Computed values

orthorhombic HfVMo(1 0 0) slab [Imma] by r2SCAN -> specific surface energy 2.71 J/m^2